Relaxed structures from a DFT study of an O vacancy near the interface of Al2O3 on In-terminated InP(001)

They can include metastable forms and reference structures, such as a clean host or a free molecule. Learned potentials proposed many of the starting structures, and made any amorphous part.

A periodic cell (Al58H2In56O97P48, charge +1, net moment 1 μB), relaxed in HSE06:
261
Lattice="11.8136 0 0 0 11.8136 0 0.3338 0.4991 31.6408" pbc="T T T"
In 6.451 5.682 0.034
In 0.484 0.122 0.077
O 7.905 10.852 0.075
In 9.003 3.054 0.177
In 2.756 3.3 0.223
In 11.481 6.34 0.191
In 6.09 0.036 0.41
In 8.925 9.246 0.905
In 2.937 9.113 1.014
P 4.529 4.723 1.561
P 7.43 1.764 1.709
P 10.312 4.651 1.702
P 1.55 1.701 1.812
P 1.372 7.42 1.85
P 7.342 7.478 1.765
P 10.648 10.774 1.877
P 4.581 10.642 2.035
In 8.985 0.311 3.217
In 0.039 3.196 3.182
In 5.919 3.262 3.151
In 3.085 6.072 3.209
In 8.869 6.093 3.258
In 0.061 9.111 3.324
In 2.998 0.334 3.373
In 6.001 8.985 3.358
P 4.56 1.774 4.742
P 10.4 1.778 4.745
P 1.573 4.621 4.677
P 7.406 4.637 4.735
P 10.385 7.578 4.717
P 7.527 10.563 4.678
P 4.449 7.579 4.77
P 1.58 10.562 4.783
In 0.106 6.122 6.15
In 6.032 0.225 6.153
In 0.064 0.254 6.185
In 3.034 3.194 6.206
In 8.916 3.207 6.217
In 5.973 6.127 6.218
In 8.955 9.09 6.194
In 3.035 9.098 6.253
P 1.564 1.708 7.673
P 7.473 1.694 7.679
P 4.503 4.657 7.695
P 10.435 4.674 7.658
P 1.548 7.596 7.675
P 7.463 7.625 7.668
P 4.552 10.584 7.662
P 10.425 10.569 7.669
In 3.065 0.239 9.125
In 8.957 0.226 9.145
In 5.999 3.18 9.137
In 11.899 3.189 9.134
In 3.035 6.139 9.147
In 8.969 6.159 9.119
In 5.999 9.102 9.147
In 11.89 9.082 9.132
P 4.531 1.713 10.624
P 10.442 1.699 10.62
P 1.546 4.682 10.623
P 7.498 4.671 10.586
P 4.531 7.601 10.617
P 10.43 7.612 10.636
P 1.581 10.557 10.578
P 7.481 10.566 10.629
In 3.019 9.064 12.045
In 11.936 0.206 12.063
In 6.039 0.264 12.089
In 3.043 3.208 12.053
In 8.974 3.211 12.057
In 6.047 6.145 12.072
In 11.901 6.142 12.124
In 8.941 9.079 12.094
P 1.572 1.733 13.521
P 4.553 4.665 13.525
P 4.523 10.538 13.469
P 10.444 10.545 13.54
P 7.521 1.766 13.561
P 10.434 4.645 13.605
P 1.552 7.645 13.61
P 7.515 7.58 13.613
In 3.082 12.04 14.892
In 9.074 0.317 14.978
In 11.887 3.124 15.05
In 5.985 3.193 15.031
In 3.112 6.16 14.965
In 6.015 9.144 14.963
In 8.964 6.075 15.121
In 11.794 9.041 15.095
P 7.531 10.67 16.325
P 4.706 1.466 16.419
P 1.703 4.586 16.411
P 1.425 10.758 16.374
P 4.57 7.641 16.486
P 10.509 1.666 16.637
P 7.448 4.606 16.621
P 10.505 7.423 16.71
In 2.821 9.073 17.536
In 3.083 2.869 17.625
In 8.864 9.063 17.698
In 6.31 6.45 17.938
In 9.012 3.128 18.1
In 0.521 5.966 18.126
In 0.377 0.412 18.239
In 6.474 0.353 18.191
O 1.407 7.786 18.419
O 7.232 8.13 18.613
O 1.57 2.036 18.854
O 8.012 1.562 19.102
H 9.831 4.286 19.103
O 4.343 3.284 19.246
O 2.336 10.053 19.375
O 8.418 10.257 19.459
O 3.38 6.038 19.72
O 0.673 4.715 19.881
Al 1.013 8.69 19.862
Al 4.587 4.863 19.994
O 6.066 5.829 19.964
Al 6.925 9.241 19.976
O 11.135 9.305 19.955
O 5.222 9.714 20.104
O 11.467 11.767 20.112
Al 1.107 3.01 20.246
Al 9.957 10.719 20.345
Al 3.587 9.888 20.611
O 11.971 7.242 20.838
Al 7.972 1.475 20.904
Al 4.378 2.499 20.901
O 6.234 2.253 21.031
O 11.392 2.522 20.972
Al 3.118 6.807 21.221
O 2.467 8.441 21.169
O 9.503 0.511 21.345
O 2.554 3.019 21.31
Al 0.436 5.631 21.37
O 7.159 8.189 21.419
O 4.729 4.12 21.626
Al 6.179 6.696 21.565
Al 10.838 8.47 21.596
O 8.524 3.115 21.674
Al 11.315 0.833 21.791
O 9.47 9.716 21.754
O 4.264 1.096 22.047
O 7.268 11.956 22.021
Al 10.252 3.324 22.106
Al 6.749 3.681 22.115
O 2.073 5.702 22.166
O 4.543 6.926 22.221
O 3.069 10.609 22.171
O 10.885 4.987 22.322
O 1.189 0.944 22.509
O 6.923 5.427 22.556
O 9.783 7.444 22.637
Al 5.921 1.014 22.716
Al 2.949 4.155 22.685
Al 8.361 8.606 22.741
O 0.268 9.184 22.674
Al 2.042 9.27 22.817
Al 2.827 0.421 22.876
Al 8.906 11.471 22.979
O 10.792 11.525 23.273
O 10.925 2.339 23.415
O 6.419 2.621 23.49
Al 10.193 6.058 23.639
O 1.503 3.769 23.796
Al 0.958 2.064 23.934
O 4.067 4.764 23.92
O 2.776 8.074 23.887
O 8.411 9.998 23.93
O 8.738 1.107 24.093
Al 3.737 6.566 24.073
O 7.527 7.688 24.057
Al 11.681 10.272 24.071
Al 7.231 5.984 24.253
O 2.812 1.301 24.42
O 8.908 5.171 24.429
O 1.65 10.269 24.399
O 6.063 0.389 24.486
O 11.64 6.384 24.614
Al 7.235 1.707 24.746
Al 1.075 5.118 24.941
O 5.214 6.806 24.973
Al 10.209 1.595 25.056
Al 8.077 8.939 25.349
O 12.013 1.378 25.366
Al 4.983 4.623 25.436
O 6.737 4.741 25.395
Al 2.292 8.932 25.382
O 10.885 9.536 25.446
O 2.528 5.934 25.452
O 6.261 9.532 25.618
O 9.349 7.559 25.799
Al 8.459 4.089 25.9
Al 11.262 7.756 25.947
Al 3.644 1.421 26.014
O 10.141 3.276 25.966
Al 5.995 11.231 25.997
O 4.56 2.989 26.118
O 7.742 2.463 26.191
Al 5.323 8.144 26.152
O 9.657 0.434 26.439
O 0.952 4.262 26.487
O 1.136 8.269 26.489
O 3.638 8.71 26.459
O 4.495 11.82 26.663
O 8.507 9.7 26.939
Al 10.176 10.505 26.924
Al 0.685 0.944 26.971
O 4.441 5.312 27.071
O 2.329 1.422 27.24
Al 2.553 5.051 27.19
O 11.014 6.484 27.227
Al 11.325 3.556 27.262
Al 9.251 6.606 27.278
O 6.504 7.427 27.307
O 11.99 11.152 27.253
O 6.861 12.061 27.35
O 8.585 5.002 27.444
Al 8.36 1.254 27.547
Al 2.525 8.032 27.847
Al 4.76 3.613 27.901
O 11.475 1.951 28.025
O 1.861 6.37 28.174
Al 5.504 6.293 28.334
Al 7.598 8.823 28.294
O 3.015 3.739 28.364
O 10.755 9.395 28.423
Al 5.343 12.13 28.507
O 4.829 2.029 28.594
Al 12.011 6.082 28.593
O 4.097 7.5 28.611
O 8.508 2.631 28.716
O 6.11 4.586 28.667
O 8.787 7.44 28.698
O 6.032 9.655 28.651
O 11.604 4.38 28.842
Al 0.349 10.34 28.787
Al 3.009 1.871 28.898
Al 7.837 4.203 28.924
O 1.932 9.49 28.904
O 9.181 12.077 28.976
O 3.64 11.894 29.272
Al 10.616 1.189 29.411
Al 5.13 8.528 29.611
Al 9.967 8.38 29.693
O 11.405 7.068 29.834
O 8.43 9.518 29.779
O 11.736 11.677 29.916
O 6.079 7.066 29.976
Al 2.983 10.485 29.979
Al 8.015 11.192 29.971
O 6.422 12.019 29.994
O 1.691 2.09 30.108
Al 0.544 3.447 30.183
O 8.094 4.783 30.627
O 10.869 2.451 30.721
O 4.129 9.363 30.733
H 4.255 3.014 30.836
O 1.273 4.684 31.192
O 10.382 8.482 31.429
O 2.115 10.861 31.446

A periodic cell (Al58H2In56O97P48), relaxed in HSE06:
261
Lattice="11.8136 0 0 0 11.8136 0 0.3338 0.4991 31.6408" pbc="T T T"
In 6.452 5.679 0.032
In 0.489 0.121 0.076
O 7.893 10.846 0.079
In 9.003 3.048 0.168
In 2.758 3.295 0.225
In 11.487 6.326 0.19
In 6.081 0.037 0.405
In 8.916 9.235 0.896
In 2.935 9.109 1.011
P 4.521 4.728 1.555
P 7.42 1.767 1.699
P 10.302 4.648 1.698
P 1.54 1.704 1.81
P 1.366 7.421 1.845
P 7.327 7.477 1.761
P 10.636 10.771 1.863
P 4.57 10.646 2.031
In 5.906 3.263 3.144
In 8.971 0.307 3.206
In 11.837 3.194 3.181
In 3.073 6.071 3.207
In 8.856 6.092 3.252
In 0.046 9.112 3.316
In 2.982 0.332 3.371
In 5.987 8.986 3.355
P 4.54 1.779 4.73
P 10.378 1.777 4.735
P 1.554 4.623 4.668
P 7.387 4.64 4.725
P 10.366 7.582 4.704
P 7.509 10.567 4.668
P 4.43 7.584 4.762
P 1.559 10.565 4.775
In 6.007 0.227 6.145
In 0.083 6.124 6.143
In 11.853 0.255 6.181
In 3.012 3.195 6.202
In 8.892 3.207 6.211
In 5.952 6.129 6.213
In 3.012 9.101 6.249
In 8.933 9.091 6.187
P 10.406 4.68 7.642
P 4.522 10.593 7.649
P 1.536 1.713 7.66
P 7.44 1.699 7.663
P 4.476 4.663 7.682
P 1.519 7.602 7.659
P 7.437 7.631 7.655
P 10.395 10.573 7.656
In 3.03 0.243 9.124
In 8.918 0.228 9.135
In 5.968 3.185 9.133
In 11.866 3.194 9.126
In 3.003 6.145 9.138
In 8.938 6.162 9.114
In 5.97 9.111 9.138
In 11.859 9.085 9.125
P 4.495 1.72 10.608
P 10.396 1.709 10.592
P 1.508 4.693 10.602
P 7.462 4.68 10.572
P 4.495 7.615 10.591
P 10.396 7.618 10.62
P 1.538 10.565 10.565
P 7.447 10.572 10.617
In 11.869 0.207 12.049
In 3.002 3.219 12.041
In 2.985 9.074 12.036
In 5.998 0.269 12.089
In 8.933 3.213 12.053
In 11.864 6.149 12.12
In 6.008 6.163 12.059
In 8.905 9.08 12.092
P 1.501 1.746 13.469
P 7.479 1.773 13.543
P 4.506 4.691 13.491
P 4.478 10.545 13.452
P 10.387 10.557 13.535
P 10.391 4.657 13.589
P 7.472 7.589 13.596
P 1.513 7.657 13.592
In 3.028 0.271 14.849
In 8.966 0.28 15.007
In 11.847 3.131 15.035
In 5.914 3.194 15.004
In 3.07 6.17 14.958
In 6.012 9.195 14.966
In 8.919 6.084 15.116
In 11.756 9.058 15.083
P 4.651 1.47 16.343
P 1.655 4.599 16.4
P 1.406 10.759 16.352
P 7.367 10.767 16.399
P 4.552 7.645 16.453
P 10.463 1.663 16.594
P 7.407 4.596 16.593
P 10.451 7.458 16.691
In 2.801 9.065 17.513
In 3.071 2.869 17.584
In 8.775 9.125 17.61
In 6.284 6.444 17.917
In 8.986 3.121 18.09
In 0.445 5.973 18.105
In 0.338 0.439 18.186
O 1.383 7.773 18.403
In 6.16 0.388 18.549
O 7.233 8.102 18.593
O 1.543 2.051 18.813
H 9.883 4.351 18.956
O 8.051 1.61 19.144
O 4.342 3.293 19.219
O 2.354 10.021 19.364
O 8.442 10.206 19.468
O 3.393 6.058 19.709
O 0.674 4.719 19.871
Al 1.028 8.677 19.855
Al 4.581 4.864 19.979
O 6.071 5.816 19.96
Al 6.946 9.198 19.966
O 11.17 9.31 19.985
O 11.466 11.773 20.076
Al 1.109 3.012 20.22
O 5.226 9.566 20.151
Al 9.967 10.7 20.331
Al 3.603 9.864 20.602
O 11.983 7.238 20.848
Al 8.018 1.495 20.91
Al 4.392 2.492 20.87
O 11.41 2.516 20.983
O 6.26 2.302 21.069
Al 3.135 6.809 21.217
O 2.469 8.434 21.178
O 2.546 2.994 21.287
O 9.532 0.504 21.358
Al 0.458 5.627 21.364
O 7.204 8.16 21.421
O 4.675 4.128 21.615
Al 6.188 6.692 21.55
Al 10.864 8.473 21.607
O 8.565 3.128 21.712
Al 11.343 0.812 21.757
O 9.495 9.724 21.771
O 7.298 11.992 22.042
O 4.286 1.119 22.063
Al 10.291 3.324 22.125
Al 6.814 3.688 22.142
O 2.094 5.697 22.161
O 4.556 6.92 22.228
O 3.084 10.61 22.159
O 10.914 4.989 22.332
O 1.203 0.933 22.509
Al 2.986 4.146 22.65
O 6.926 5.434 22.566
Al 5.944 1.053 22.715
O 9.808 7.449 22.652
Al 8.386 8.608 22.744
O 0.287 9.178 22.698
Al 2.062 9.27 22.816
Al 2.849 0.423 22.863
Al 8.935 11.477 22.979
O 10.821 11.536 23.285
O 10.953 2.365 23.447
O 6.449 2.647 23.521
Al 10.212 6.058 23.642
O 1.541 3.762 23.789
Al 0.974 2.063 23.927
O 4.087 4.758 23.921
O 2.803 8.074 23.887
O 8.431 10.007 23.936
O 8.767 1.109 24.11
Al 3.77 6.563 24.051
O 7.551 7.7 24.071
Al 11.707 10.279 24.078
Al 7.226 6.002 24.263
O 2.829 1.287 24.421
O 8.917 5.184 24.437
O 1.678 10.268 24.407
O 6.079 0.405 24.496
O 11.66 6.381 24.621
Al 7.264 1.708 24.755
Al 1.106 5.113 24.923
O 5.247 6.814 24.957
Al 10.238 1.602 25.059
Al 8.102 8.95 25.349
O 12.039 1.384 25.375
Al 4.999 4.603 25.428
O 6.751 4.749 25.407
O 2.55 5.938 25.448
Al 2.316 8.926 25.378
O 10.909 9.542 25.455
O 6.282 9.543 25.624
O 9.374 7.57 25.807
Al 8.473 4.098 25.9
Al 11.284 7.756 25.943
Al 3.658 1.415 26.008
O 10.155 3.282 25.977
Al 6.015 11.241 25.997
O 4.575 2.981 26.123
Al 5.346 8.148 26.138
O 7.759 2.47 26.204
O 9.682 0.442 26.455
O 0.973 4.266 26.48
O 1.159 8.27 26.49
O 3.662 8.707 26.459
O 4.516 11.823 26.676
O 8.526 9.707 26.945
Al 10.198 10.509 26.924
Al 0.706 0.948 26.976
O 4.46 5.312 27.062
O 2.351 1.424 27.245
Al 2.571 5.057 27.178
O 11.034 6.488 27.23
Al 11.35 3.561 27.257
Al 9.272 6.611 27.278
O 6.517 7.434 27.306
O 12.011 11.156 27.26
O 8.6 5.01 27.448
O 6.88 12.067 27.355
Al 8.378 1.262 27.552
Al 2.543 8.034 27.842
Al 4.774 3.617 27.899
O 11.498 1.958 28.031
O 1.882 6.372 28.172
Al 5.517 6.296 28.326
Al 7.616 8.827 28.295
O 3.031 3.747 28.363
O 10.773 9.401 28.431
Al 5.355 12.139 28.502
O 4.845 2.038 28.604
Al 12.033 6.087 28.591
O 4.111 7.501 28.616
O 8.524 2.637 28.727
O 6.123 4.591 28.668
O 8.804 7.444 28.699
O 6.055 9.657 28.664
O 11.621 4.385 28.84
Al 0.368 10.344 28.79
Al 3.025 1.88 28.9
Al 7.849 4.211 28.921
O 1.952 9.493 28.903
O 9.19 12.085 28.989
O 3.654 11.901 29.276
Al 10.629 1.194 29.409
Al 5.145 8.528 29.612
Al 9.984 8.381 29.694
O 11.429 7.075 29.833
O 8.45 9.522 29.783
O 11.749 11.681 29.916
O 6.094 7.066 29.973
Al 3 10.489 29.978
Al 8.019 11.193 29.971
O 6.428 12.025 29.992
O 1.706 2.097 30.11
Al 0.554 3.45 30.179
O 8.101 4.788 30.627
O 10.88 2.454 30.72
O 4.143 9.365 30.734
H 4.261 2.999 30.849
O 1.278 4.687 31.193
O 10.38 8.463 31.435
O 2.121 10.86 31.441
